crystal, space group, case, theory, work function Φ [eV]
Rh2NiGe, #225, "(110) facet, slab thickness = 8.3 Å", DFT (PBEsol), 4.94
CaNiGa2, #63, "(001) facet, slab thickness = 6.9 Å", HSE06 hybrid DFT, 3.88